Computed values

| Formula | Symmetry | Case | Method | Result |
|---|---|---|---|---|
| tetragonal Na<sub>3</sub>CrO<sub>4</sub> | No. 121 | - | LAK | maximum site-projected spin moment 1.000 μB |
| CrH3 | Pm-3m | - | rSCAN | calculated band-gap energy 0.00 eV |
| trigonal PbHg<sub>2</sub>S<sub>3</sub> | No. 156 | - | HSE06 | ρ 6.717 g/cm3; nearest-neighbor distance averaged over all atoms 2.608 Å; lattice parameter a 4.229 Å; unit-cell parameter c 11.25 Å; mean distance between the mercury site and the 4 closest atoms 2.579 Å |
| triclinic Li<sub>2</sub>HPS<sub>4</sub> | No. 1 | [100] axis strained uniaxially by -2% | HSE06 | cell volume per atom 19.0 Å³/atom |